gas-phase silylation reaction AlH(CH3)2 + SiHCl3 → AlH(SiCl3)(CH3) + CH4
functional: CCSD(T)//ωB97X-D3(BJ)
remark: not checked against measurements
activation enthalpy at 298 K (from separated reactants, singlet path): 128.9 kJ/mol

zinc-blende GaAs, hydrogen substituting for arsenic (HAs), q = -2, H displaced from the lattice site on relaxation, similar to a vacancy–interstitial complex
functional: DFT-PBEsol
remark: from a small supercell, whose images affect the defect strongly; rough, as an atom is too loosely held to be harmonic; rough, as it relaxed to another structure than r2SCAN's; that move may be an artifact of one k-point; rough, as its distortion may be an artifact of one k-point
on-site force constant of H (softest direction): 0.6 eV/Å²
on-site force constant of H (intermediate direction): 1.4 eV/Å²
on-site force constant of H (stiffest direction): 9.2 eV/Å²

interstitial H in amorphous In-Ga-Zn oxide (In:Ga:Zn = 2:1:3), mean over samples, Fermi level at the conduction band minimum, against ½H2
functional: DFT-HSE06
remark: a learned potential made the glass; the activation energy is too high, to judge by measurements
lowest formation energy plus long-range migration barrier (charge +1): 0.10 eV

amorphous phase of In-Ga-Zn-O with 10:1:1 cation stoichiometry, O atom (bonded to 4 In; 2.66 Å from the defect) at interstitial H (charge -1; as H on metal; nearest metals In at 1.9 Å, In at 1.9 Å, In at 2.4 Å, Zn at 2.7 Å and In at 3.0 Å)
functional: DFT-r2SCAN
remark: not checked against measurements; a learned potential made the glass; usually not the lowest form at this charge; without the cell's charged background, about 0.2 eV higher per unit of positive charge; with the core hole its sign may differ
initial-state O 1s binding-energy shift (relative to its element's mean in the defect-free film): -0.17 eV
initial-state O 1s binding-energy shift (relative to the same atom without the defect): 0.01 eV

gaseous RuCl(OH)⁺, quartet, cation of: chloro(hydroxo)ruthenium
functional: r2SCAN-D4//ωB97X-D3(BJ)
electronic energy of the sextet relative to the quartet: 0.23 eV

SiH2Cl adsorbed on Si-terminated C54-TiSi2(111) precovered with 3.7 N(CH3)2 per nm², 1.36 nm² cell
functional: rev-vdW-DF2
remark: the layer rearranges into a higher form than its reference, and a lower one may exist
shortest bond from adsorbate Si to surface Si: 2.36 Å
Si-H bond length within the adsorbate: 1.50 Å
Si-Cl bond length within the adsorbate: 2.12 Å

gas-phase reaction WOBr4 + NH3 → WOBr3(NH2) + HBr
functional: ωB97M-V//PBE0-D3(BJ)
remark: not checked against measurements
reaction enthalpy at 298 K: 16.3 kJ/mol
Gibbs energy of reaction at 298 K and 1 bar: 12 kJ/mol
Gibbs energy of reaction at 500 K and 1 bar: 9 kJ/mol
Gibbs energy of reaction at 700 K and 1 bar: 5 kJ/mol

NbPd2 (space group Immm), r2SCAN structure, axes a < b < c
functional: DFT-PBEsol
ballistic conductance per area (across the (001) plane): 0.588 ×10¹⁵ S/m²
ballistic conductance per area (across the (100) plane): 1.08 ×10¹⁵ S/m²
ballistic conductance per area (across the (010) plane): 0.934 ×10¹⁵ S/m²
ballistic conductance per area (across the (110) plane): 1.05 ×10¹⁵ S/m²
ballistic conductance per area (across the (101) plane): 1.06 ×10¹⁵ S/m²
ballistic conductance per area (across the (011) plane): 0.880 ×10¹⁵ S/m²

reaction Ti(CH3CH(CH3)O)4(g) + 3/2 [AlCl3]2(g) + 5/2 H2(g) → Al3Ti(s) + 4 CH3C(CH3)O(g) + 9 HCl(g)
functional: r2SCAN+rVV10//rev-vdW-DF2
remark: this method missed its lab check, putting depositions too far uphill
electronic reaction energy: 17.61 eV
reaction free energy with each gas at 1 bar (200 °C): 11.02 eV
reaction free energy with each gas at 1 bar (300 °C): 9.79 eV
reaction free energy with each gas at 1 bar (400 °C): 8.58 eV

bare Mo(110) versus amorphous Si3N4 with 4.3 NH2 and 4.3 NH per nm², initial uptake of bis(tert-butylimido)bis(dimethylamido)molybdenum after the inhibitor aniline (100 Pa; a full layer wherever it stays), under 10 Pa of precursor
functional: transition-state theory on r2SCAN+rVV10 (no better than guessing on published processes)
remark: this method missed its lab check on sticking probabilities; first steps on ideal surfaces, not a film's selectivity; one patch of a glass that a learned potential made; the slab has a lower form; this approach missed its lab check on selectivity; uptake on Mo(110) is rough
log10 of the uptake rate on Mo(110) over that on Si3N4 (150 °C): -12.8
log10 of the uptake rate on Mo(110) over that on Si3N4 (250 °C): -10.6
log10 of the uptake rate on Mo(110) over that on Si3N4 (350 °C): -9.1

cubic Ta (space group Im-3m), substitutional bromine dopant (BrTa)
functional: r2SCAN + defect scattering theory
residual resistivity in the dilute limit: 7.55 μΩ cm per at.%

cubic diamond (C), substitutional niobium dopant (NbC), charge state +1, Nb relaxed off-center
functional: PBEsol (partly with r2SCAN force constants) + T-matrix
remark: not checked against measurements; from a small supercell, whose images affect the defect strongly
resonant phonon-scattering frequency: 7.2 THz

gas-phase dissociative ionization e⁻ + C3H8 → iPr + H⁺ + 2 e⁻, parent molecule: propane
functional: ωB97M-V//ωB97X-D3(BJ)
thermochemical threshold energy at 0 K: 17.58 eV

Co(CH2CCH2)(CO)2(ads) → Co(CO)2(ads) + CH2CCH2(ads) on Co(0001)
functional: rev-vdW-DF2
remark: this method puts whole depositions too far uphill; the program warned about an electronic state
reaction energy (each species adsorbed separately): 0.21 eV

yttrium- and fluorine-doped tetragonal ZrO2 (space group P42/nmc) with Y on 12.5% of the cation sites and F on 6.25% of the anion sites, zero pressure, one Zr28Y4O60F4 SQS
functional: DFT-HSE06
remark: not checked against measurements; the tetragonal cell is distorted, and is tetragonal only on average
calculated band gap (counting any defect levels): 5.80 eV

full-Heusler AlScAu2, r2SCAN-relaxed structure
functional: LAK
ballistic conductance per area (across the (001) plane): 0.677 ×10¹⁵ S/m²
ballistic conductance per area (across the (110) plane): 0.701 ×10¹⁵ S/m²
ballistic conductance per area (across the (111) plane): 0.748 ×10¹⁵ S/m²

bare Al(111), F atom (in F5Mo; bonded to Mo, and to Al of the surface; one of 4 alike) of the adsorbed product of the step MoF6 → MoF5* + F*, coverage 0.91 per nm²
functional: RPBE ΔSCF on r2SCAN+rVV10 geometries
remark: its lab check passed, but had no case like this; the product may have lower forms
core-level F 1s binding energy (from the Fermi level, calibrated to one measured line): 685.23 eV

Cd-substituted polar orthorhombic ZrO2 with Cd on 6.25% of cation sites and 3.12% of the O sites vacant to compensate it, fully relaxed at zero stress, one Zr30Cd2O62 special quasirandom structure, uniform switching path that exchanges the polar and spacer layers
functional: r2SCAN+rVV10
volume per cation site (at the transition state): 34.26 Å³
calculated band gap (at the transition state): 3.70 eV

clean (100)-oriented TiN surface, tricarbonyl(trimethylenemethane)ruthenium adsorbed on a full inhibitor layer of bis(dimethylamino)dimethylsilane (bound by SiMe2(NMe2)2 → SiC4H12N* + C2H6N*; 1.1 per nm²), less one molecule per cell,, surface cell area 1.78 nm²
functional: r2SCAN+rVV10
remark: not checked against measurements; its electronic state is in doubt; the adsorbed precursor has a lower state, perhaps behind a barrier
molecular adsorption energy (negative if bound): -0.95 eV

tetragonal Al2Cu (space group I4/mcm), gallium substituting for copper (GaCu)
functional: DFT-r2SCAN
relaxation volume (192-site supercell): 7.3 Å³
distance from the defect atom to the nearest Cu atom: 2.38 Å
Bader charge of the Ga defect atom: -1.63 e

Mg-doped anatase TiO2 (1 Mg substituting for Ti and 1 interstitial Mg per 16 formula units), stress-free Pmm2 phase, lowest-energy configuration sampled, parent anatase axes ordered a ≤ b
functional: PBEsol on r2SCAN+rVV10 geometries
remark: this method missed its lab check
optical permittivity along a: 6.51
optical permittivity along b: 6.36
optical permittivity along c: 5.92

an adatom of H on free-standing monolayer MoS2 (2H) under 2% biaxial tension
functional: dielectric-dependent range-separated hybrid r2SCAN
remark: such values missed their lab check
transition level above valence band (+1/0): 1.33 eV
transition level below conduction band (+1/0): 0.90 eV
transition level relative to the vacuum level (+1/0): -5.17 eV

B1 MgO, phosphorus substituting for magnesium (PMg), charge state +1, free-carrier scattering neglected, defect concentration 1 × 10²⁰ cm⁻³
functional: PBEsol (partly with r2SCAN force constants) + T-matrix and Boltzmann transport
remark: the same calculation in r2SCAN missed its lab check on dopants that give free carriers; the defect's scattering is probably a little low
mean phonon-defect scattering rate from the force-constant change alone (2 THz): 0.60 ns⁻¹
mean phonon-defect scattering rate from the force-constant change alone (3 THz): 3.0 ns⁻¹
mean phonon-defect scattering rate from the force-constant change alone (4 THz): 9.2 ns⁻¹
mean phonon-defect scattering rate from the force-constant change alone (6 THz): 82 ns⁻¹
mean phonon-defect scattering rate from the force-constant change alone (8 THz): 130 ns⁻¹
mean phonon-defect scattering rate from the force-constant change alone (12 THz): 170 ns⁻¹

single Ni vacancy at the mixed Al/Ni-terminated NiAl(211) surface (CsCl type), ideal bulk termination
functional: r2SCAN + transition-state theory with r2SCAN vibrations
remark: this method missed its lab check on pure metals' adatoms; a lower path may exist
log10 of the defect's own diffusion coefficient in cm²/s at 300 °C (across [01-1]): -21.4
log10 of the surface mass-transport diffusivity δD in cm³/s at 100 °C (across [01-1], stoichiometric crystal): -43.8
log10 of the surface mass-transport diffusivity δD in cm³/s at 300 °C (across [01-1], stoichiometric crystal): -31.2
log10 of the surface mass-transport diffusivity δD in cm³/s at 400 °C (across [01-1], stoichiometric crystal): -27.7